DFT results

Crystal & System & Theory & Remark & Q_Bader of O (ground state) [e] & net Bader charge of the core-ionized oxygen atom, core-hole charge included [e] \\
\hline
monoclinic HfO2(001) after fluorination, with 7.6 F atoms/nm² in bridge sites & surface O atom (bonded to 2 Hf, and to Zn of the adsorbate; 0.3 Å below the adsorbate-free surface's top heavy atom) beside intact adsorbed ZnEt2, coverage 0.95 × 10¹⁴ cm⁻² & r2SCAN on r2SCAN+rVV10 geometries & one of several forms of this termination; the surface is metastable, as it has a lower form & -1.23 & -0.76 \\